Computed values

r2SCAN predicts that MgPt (space group P4/mmm) (NSP calculation) has a bulk modulus of 138 GPa.
PBE predicts that BaGeSi (space group P2₁3) has a formation energy of -0.42 eV/atom.
r2SCAN gives BiCuSe₂ (space group R-3m) a density of 7.97 g/cm³, an energy above competing phases of 119 meV/atom and a cohesive energy of 3.02 eV/atom.
r²SCAN+U+rVV10 gives ZnFeInO₄ (space group R3m) a density of 6.05 g/cm³ and an energy above competing phases of 13 meV/atom.
r2SCAN predicts that KNa₂Bi (space group Fm-3m) has a calculated band gap of 0.56 eV.
r²SCAN+rVV10 predicts that Cr3O(SeO3)2F5 (space group P1) has a formation energy of -1.94 eV/atom.
r²SCAN+U predicts that CsCr₂F₆ (space group P2₁2₁2₁) has a volume of 18.1 Å³/atom.
HSE06 predicts that KY₂CuSe₄ (space group Cmcm) has a calculated band gap of 1.78 eV.
r2SCAN gives NaBa₂InBi₄ (space group Cm) a density of 7.28 g/cm³, a cohesive energy of 2.81 eV/atom and a states at Fermi level of 0.07 per eV per atom.
an optimally tuned hybrid (PBE-based) gives LiAsO3 (space group Pnna) a tuned share of exact exchange at short range of 27.2 % and a spread of the Wannier function that it's tuned on of 0.80 Å².
r²SCAN+rVV10 gives Rb₅Nb₄VO₁₅ (space group P1) an energy above competing phases of 36 meV/atom.
HSE06 gives Cs₄BSe₂I₃ (space group C2/m) a calculated least direct gap of 4.37 eV.
r²SCAN+U gives KCo2F6 (space group Cm) a magnetic moment of 0.00 μB/atom.
r²SCAN+U gives KNa₂FeF₆ (space group C2/m) a largest atomic moment of 4.02 μB, a magnetisation of 0.00 T and a lead of parallel spins over the best other order of -13 meV per magnetic atom.
r2SCAN predicts that EuB₂O₃F₂ (space group P321) has a volume of 9.7 Å³/atom.
r²SCAN+U predicts that FePdF₆ (space group C2/c) has a volume of 18.2 Å³/atom.
r²SCAN+rVV10 gives NaSnC3 (space group P-3m1) a formation energy of -0.06 eV/atom.
r²SCAN+rVV10 gives Tl₂CuMnFeTe₄ (space group P4₂22) a largest atomic moment of 4.09 μB, a magnetisation of 0.00 T and a lead of parallel spins over the best other order of -263 meV per magnetic atom.
PBE+U predicts that ZnMn₄O₅ (space group I-4) has a lead of the best altermagnetic order over the best other of 1.0 meV per magnetic atom, a mean altermagnetic splitting of 0.019 eV and a largest altermagnetic splitting of 0.15 eV.
r2SCAN gives Fe₂CrSi (space group Fm-3m) a volume of 10.8 Å³/atom.
r2SCAN gives RbTlTe₂ (space group I4/mcm) a magnetic moment of 0.00 μB/atom.
HSE06 gives KLa₂I₅ (space group I4/mcm) a calculated least direct gap of 0.79 eV.
HSE06 gives Li₃FeF₆ (space group C2/m) a calculated least direct gap of 5.21 eV.
PBEsol+DMFT at 600 K with a fixed double counting gives CaMn3C4 (space group P-43m) (double counting: fixed, kelvin: 600) a magnetic ions' share of the states at the poorer edge of the gap by DMFT, taken as 0 if there is no gap or a wide band sets it of 0.0 %.